* clean monoclinic HfO$_2$($\bar{1}$11) surface, one impact of a neutral 25 eV H atom, incident along the normal, aimed at a point 0.1 Å from the highest Hf atom, on a line that passes 1.69 Å from O at the top and 0.10 Å from Hf 0.9 Å below the top, slab at 0 K: r²SCAN molecular dynamics (remark: not checked against measurements; one trajectory, not a mean) number of target bonds broken and not re-formed 0.00